Computed values

## SnGe [P63/mmc]
LDA results
mean magnitude of the group velocity on the Fermi surface: 9.188 10⁵ m/s

## trigonal Se [P3221]
mBJ results
calculated widest band gap in the vicinity of the Fermi level: 0.808 eV
calculated electronic gap between occupied and empty levels: 0.808 eV
measured: band gap = 1.86 eV

## titanium tribromide, Ru-on-Ti substitution in a sheet, 1 in 8
PBEsol results
substitution energy: 3.22 eV

## Rh2O3(II)-type alumina
PBE results
enthalpy of formation: -2.93 eV atom⁻¹
measured: Al2O3 (α, R-3c): formation enthalpy = -1675.7 kJ/mol

## SrPbHfTiO6 [I-4]
PBEsol results
remark: doubtful
directionally averaged hole effective mass (harmonic mean): 1.167 mₑ

## TaNbW2Se8 [P-6m2], neutral Ta interstitial, 36-atom cell, from the pure elements
SevenNet-l3i5 (machine-learned potential) results
remark: doubtful: it includes the strain energy of another functional's geometry
defect formation energy: 1.10 eV

## GaAlO3 [R-3], (0001) surface, 13.4 Å film
MACE-MPA-0+D3(BJ) (machine-learned potential) results
specific surface energy: 1.43 J m-2

## Ba2SnPbS4 [P21]
r2SCAN results
enthalpy of formation: -1.53 eV atom⁻¹

## wurtzite SiGe, (11-20) surface, 5.9 Å film, hydrogen-capped
HSE06@PBE results
calculated energy band gap: 2.85 eV
measured: Si0.5Ge0.5 (alloy, amorphous): optical gap = 1.43 eV (film, hydrogenated a-Si,Ge:H, about 50 at.% Ge, magnetron sputtered, Tauc plot)

## ScAl2N3 [P-3m1], C-on-N substitution (next to 1 Al and 4 Sc), 1 in 18
PBE results
substitution energy: 4.53 eV

## cadmium antimonide [Pbca], (010) surface, 12.4 Å film
LDA results
conduction band minimum below the vacuum level: 4.15 eV

## In4Se3S [P3m1], As substituting for Se (site 1 of 3), 1 in 12
r²SCAN+D3(BJ) results
remark: doubtful: the moment doesn't fit the electron count, so bands are partly filled on this k-mesh
net spin magnetisation per cell: 0.556 μB
maximum spin magnetic moment on a single atom: 0.073 μB

## anatase-type SnO2 [I41/amd]
LDA results
calculated widest band gap in the vicinity of the Fermi level: 1.698 eV
calculated electronic gap between occupied and empty levels: 1.698 eV
measured: SnO2 (rutile, P42/mnm): band gap = 3.5 eV

## Nb3B2 [P4/mbm], (100) surface, 6.2 Å film
PBEsol results
remark: doubtful: it includes the strain energy of another functional's geometry
specific surface energy: 3.40 J m-2

## ScNbC2 [R-3m]
PBEsol results
enthalpy of formation: -0.70 eV atom⁻¹

## InSn [C2/m]
PBEsol results
enthalpy of formation: -0.01 eV atom⁻¹

## beta-sodium disulfide, (11-20) surface, 11.2 Å film
r2SCAN results
conduction band minimum below the vacuum level: 2.72 eV

## GeSnSTe [R3m], (11-20) surface, 8.3 Å film
SCAN results
remark: doubtful: it includes the strain energy of another functional's geometry
specific surface energy: 0.23 J m-2

## Mg3Ag5 [C222]
EAM (force field) results
remark: doubtful: it relaxed to a cell whose proportions differ from the given one's by over 8%
K0: 74 GPa

## PdAu2 [I4/mmm], (001) surface, 11.8 Å film
PBE results
average nearest-neighbor distance ⟨dNN⟩: 2.836 Å
geometric slab thickness excluding atomic radii: 9.786 Å
min. internuclear distance: 2.832 Å

## beta-Si3N4 [P63/m], (0001) surface, 5.9 Å film
PBEsol results
remark: doubtful: it includes the strain energy of another functional's geometry
specific surface energy: 2.77 J m-2
measured: Si3N4 (phase not stated): mean surface energy = 1.8 J/m² (powder, clean, not oxidised)

## TiSn2S3Se3 [R3], sheet, 1 layer
r²SCAN+rVV10 results
remark: doubtful
ionisation energy: 6.35 eV

## GaB3Sb4 [P-43m]
MACE-MPA-0 (machine-learned potential) results
K0: 88 GPa

## BiSbSeTe2 [R3m]
PET-OMat-S+D3(BJ) (machine-learned potential) results
remark: without LO-TO splitting
maximum zone-center phonon frequency (no LO-TO splitting): 172 cm⁻¹